{"compound": "MgTi4N4", "space_group": "I4/m", "method": "DFT-r2SCAN", "bulk modulus [GPa]": 215}